DFT results

With mTASK, we obtain for neutral Y on the Pd site (Y$_\text{Pd}$) (next to 8 Pd and 4 Y) in LaPd$_{6}$Y (P4/mmm) (simulation box of 32 atoms) a density of electronic states g(E) within roughly 0.4 eV on either side of the Fermi level of 0.213 states/eV per atom. Calculations on a neutral missing P atom (v$_\text{P}$) in N$_{2}$PZr$_{4}$ (Cmcm) (simulation box of 28 atoms) with BEEF-vdW yield a density of electronic states g(E) within roughly 0.4 eV on either side of the Fermi level of 0.494 states/eV per atom. Calculations on AgCu$_{4}$Ge$_{3}$La$_{2}$ (P-4m2) with GGA-PBEsol yield a density of electronic states g(E) within roughly 0.4 eV on either side of the Fermi level of 0.422 states/eV per atom. Calculations on Ca$_{2}$Ge$_{4}$NiPt$_{3}$ (C222) with r2SCAN meta-GGA yield a density of electronic states g(E) within roughly 0.4 eV on either side of the Fermi level of 0.485 states/eV per atom. Calculations on a neutral missing Ge atom (v$_\text{Ge}$) (site 8 of 8) in Ge$_{4}$Sn (Cm) (simulation box of 30 atoms) with TASK yield a density of electronic states g(E) within roughly 0.4 eV on either side of the Fermi level of 0.186 states/eV per atom. With r²SCAN+rVV10, we obtain for Co on the Pt site (Co$_\text{Pt}$) (4-fold site) in Ba$_{2}$CuGe$_{4}$Pt$_{3}$ (C222) (1 in every 9 substituted) a density of electronic states g(E) within roughly 0.4 eV on either side of the Fermi level of 0.512 states/eV per atom. Calculations on Pt substituting for Rh (site 2 of 4) in Ca3Rh8In (R3m) (1 in 32) with GGA-PBEsol yield a density of electronic states g(E) within roughly 0.4 eV on either side of the Fermi level of 1.014 states/eV per atom. Calculations on Mn5Si3-type Zr5Si3 (P63/mcm) with vdW-DF3-opt1 yield a density of electronic states g(E) within roughly 0.4 eV on either side of the Fermi level of 0.540 states/eV per atom. Calculations on neutral Hf on the Fe site (Hf$_\text{Fe}$) in Fe$_{3}$Hf$_{2}$Mo (R-3m) (simulation box of 24 atoms) with GGA-PBEsol (remark: not the ground state) yield a density of electronic states g(E) within roughly 0.4 eV on either side of the Fermi level of 1.036 states/eV per atom, a spin polarization P close to the Fermi level of -9.38 %, a net spin magnetization integrated over the cell of 5.09 μB and a maximum atom-resolved spin moment of 0.669 μB. Calculations on neutral interstitial O (O$_\text{i}$) in AlMo$_{2}$W (P4$_{2}$/mmc) (simulation box of 32 atoms) with HSE06 hybrid DFT yield a density of electronic states g(E) within roughly 0.4 eV on either side of the Fermi level of 0.363 states/eV per atom. Calculations on neutral B on the Se site (B$_\text{Se}$) (5-fold site) in BHf$_{3}$Se$_{3}$ (P2$_{1}$/m) (simulation box of 28 atoms) with TM (remark: doubtful: the average over energy may be far from the value at the Fermi level itself, and can even change the other way) yield a density of electronic states g(E) within roughly 0.4 eV on either side of the Fermi level of 0.257 states/eV per atom. Calculations on Bi substituting for Al in β1-Cu3Al (Fm-3m) (1 in 8) with SCAN+rVV10 yield a density of electronic states g(E) within roughly 0.4 eV on either side of the Fermi level of 0.268 states/eV per atom. Calculations on OSc$_{3}$ (R-3c) with GGA-PBEsol yield a density of electronic states g(E) within roughly 0.4 eV on either side of the Fermi level of 1.103 states/eV per atom. Calculations on Al$_{4}$Au$_{2}$SiY (P4/nmm) with GGA-PBEsol yield a density of electronic states g(E) within roughly 0.4 eV on either side of the Fermi level of 0.229 states/eV per atom. Calculations on Mo on the Ti site (Mo$_\text{Ti}$) (16-fold site) in Cu$_{2}$OTi$_{4}$ (Fd-3m) (1 in every 16 substituted) with r2SCAN meta-GGA yield a density of electronic states g(E) within roughly 0.4 eV on either side of the Fermi level of 0.633 states/eV per atom, a spin polarization P close to the Fermi level of -16.46 %, a net spin magnetization integrated over the cell of 6.09 μB and a maximum atom-resolved spin moment of 0.458 μB. With HSE06 hybrid DFT, we obtain for CoNi$_{3}$Si$_{4}$Yb$_{2}$ (C222) a density of electronic states g(E) within roughly 0.4 eV on either side of the Fermi level of 0.397 states/eV per atom, a spin polarization P close to the Fermi level of 16.06 % and a maximum atom-resolved spin moment of 1.298 μB. With MS2, we obtain for N$_{3}$NbTa$_{3}$V$_{2}$ (P1) a density of electronic states g(E) within roughly 0.4 eV on either side of the Fermi level of 0.483 states/eV per atom. With GGA-PBEsol, we obtain for Cu$_{5}$Pd$_{6}$V (Cmmm) a density of electronic states g(E) within roughly 0.4 eV on either side of the Fermi level of 0.648 states/eV per atom, a G$_{VRH}$ of 64.33 GPa, a Young's modulus (Voigt–Reuss–Hill average) of 173.6 GPa, a VRH Poisson's ratio of 0.349, a longitudinal sound speed in the polycrystalline material of 5.112 km s⁻¹ and a polycrystalline shear wave velocity of 2.459 km s⁻¹. Calculations on In$_{2}$Rh (I4/mcm) with r2SCAN meta-GGA yield a density of electronic states g(E) within roughly 0.4 eV on either side of the Fermi level of 0.456 states/eV per atom. With HSE06 hybrid DFT, we obtain for Zn substituting for Ni in Ni4CuIn (F-43m) (1 in 16) (remark: not the ground state; doubtful) a density of electronic states g(E) within roughly 0.4 eV on either side of the Fermi level of 0.588 states/eV per atom. With DFT-LDA, we obtain for F on the N site (F$_\text{N}$) in rock salt MnN (1 in every 16 substituted) (remark: not the ground state) a density of electronic states g(E) within roughly 0.4 eV on either side of the Fermi level of 0.731 states/eV per atom, a spin polarization P close to the Fermi level of -2.79 %, a net spin magnetization integrated over the cell of 47.87 μB and a maximum atom-resolved spin moment of 2.948 μB. With GGA-PBEsol, we obtain for a neutral missing La atom (v$_\text{La}$) in Al$_{3}$CuGa$_{4}$La$_{2}$ (P-4m2) (simulation box of 30 atoms) (remark: doubtful: the average over energy may be far from the value at the Fermi level itself, and can even change the other way) a density of electronic states g(E) within roughly 0.4 eV on either side of the Fermi level of 0.319 states/eV per atom. Calculations on TiCoSi (P-62m) with HSE06 hybrid DFT (remark: doubtful: the average over energy may be far from the value at the Fermi level itself, and can even change the other way) yield a density of electronic states g(E) within roughly 0.4 eV on either side of the Fermi level of 0.334 states/eV per atom. Calculations on NbO$_{4}$V (Pmma) with LDA+U yield a density of electronic states g(E) within roughly 0.4 eV on either side of the Fermi level of 0.343 states/eV per atom, a spin polarization P close to the Fermi level of 44.77 % and a maximum atom-resolved spin moment of 1.561 μB. With GFN1-xTB (tight binding), we obtain for a neutral missing S atom (v$_\text{S}$) (site 3 of 4) in MoNbS$_{8}$W$_{2}$ (Imm2) (simulation box of 24 atoms) a density of electronic states g(E) within roughly 0.4 eV on either side of the Fermi level of 0.401 states/eV per atom. Calculations on neutral Au on the Cu site (Au$_\text{Cu}$) in AuCu$_{4}$ (C2/m) (simulation box of 30 atoms) with HSE06 hybrid DFT yield a density of electronic states g(E) within roughly 0.4 eV on either side of the Fermi level of 0.215 states/eV per atom. Calculations on a neutral missing Ta atom (v$_\text{Ta}$) in Ge$_{3}$Si$_{3}$Ta$_{2}$W (C2) (simulation box of 27 atoms) with optB88-vdW yield a density of electronic states g(E) within roughly 0.4 eV on either side of the Fermi level of 0.309 states/eV per atom. With r²SCAN+D3(BJ)-ATM, we obtain for V substituting for Mo (next to 6 S) in Mo3ReS6Se2 (Imm2) (1 in 6) a density of electronic states g(E) within roughly 0.4 eV on either side of the Fermi level of 0.244 states/eV per atom. Calculations on Ag on the Ni site (Ag$_\text{Ni}$) in Cu3Au-type Ni$_{3}$Pt (1 in every 24 substituted) with r²SCAN-L yield a density of electronic states g(E) within roughly 0.4 eV on either side of the Fermi level of 1.301 states/eV per atom, a spin polarization P close to the Fermi level of -60.57 %, a net spin magnetization integrated over the cell of 19.41 μB and a maximum atom-resolved spin moment of 0.793 μB. With optB88-vdW, we obtain for In substituting for Ir in L12 TaIr3 (Pm-3m) (1 in 24) a density of electronic states g(E) within roughly 0.4 eV on either side of the Fermi level of 0.394 states/eV per atom. With HISS, we obtain for Zr on the Ir site (Zr$_\text{Ir}$) in CuAu-type IrNb (1 in every 16 substituted) a density of electronic states g(E) within roughly 0.4 eV on either side of the Fermi level of 0.477 states/eV per atom. With r²SCAN+D3(BJ), we obtain for stage-2 C$_{12}$Li a density of electronic states g(E) within roughly 0.4 eV on either side of the Fermi level of 0.122 states/eV per atom.